## gas-phase reaction NbCl5(SMe2) → NbCl5 + Me2S
PBE0-D3(BJ) results
length of the Nb-S bond to the dissociating ligand before dissociation: 2.752 Å
total Wiberg-Mayer bond order to the dissociating ligand: 0.38
relaxed force constant of the breaking bond: 63 N/m
net charge on the dissociating ligand in the undissociated reactant from Bader analysis: 0.16 e
vertical electronic dissociation energy (unrelaxed fragments): 126 kJ mol⁻¹

## gas-phase reaction NbF5(SMe2) → NbF5 + Me2S
PBE0-D3(BJ) results
length of the Nb-S bond to the dissociating ligand before dissociation: 2.733 Å
total Wiberg-Mayer bond order to the dissociating ligand: 0.36
relaxed force constant of the breaking bond: 72 N/m
net charge on the dissociating ligand in the undissociated reactant from Bader analysis: 0.17 e
vertical electronic dissociation energy (unrelaxed fragments): 125 kJ mol⁻¹